Calculated properties

amorphous InGaZnO4 (cooled at 3 K/ps), O atom (bonded to 2 Ga and 2 Zn; 2.86 Å from the defect) at an O vacancy (charge 0; the missing O was bonded to 2 Ga and 1 Zn; nearest metals Zn at 1.4 Å, Ga at 1.6 Å, Ga at 2.6 Å, Ga at 3.2 Å and Zn at 3.5 Å)
functional: LAK on r2SCAN geometries
remark: such values missed their lab check; a learned potential made the glass
¹⁷O QCC (C_Q): 3.74 MHz